First-principles data

compound & symmetry & case & functional & result \\
\hline
intermetallic Rh$_{3}$Ni$_{2}$ & I4/mmm & neutral antisite nickel on the rhodium sublattice (Ni$_{\mathrm{Rh}}$) (next to 8 Ni and 4 Rh), supercell size: 25 atoms & DFT (r2SCAN) & near-E$_{F}$ spin polarization -25.25 %; total spin magnetic moment of the cell 21.34 μ_B; maximum site-projected spin moment 1.001 μ_B \\
Ba2IrPdIn4 & Amm2 & (110) surface, 9.8 Å film & DFT (r2SCAN) & mean nearest-neighbour distance 2.808 Å; vertical distance between the film's topmost and bottommost nuclei 8.873 Å; closest atom–atom distance 2.587 Å \\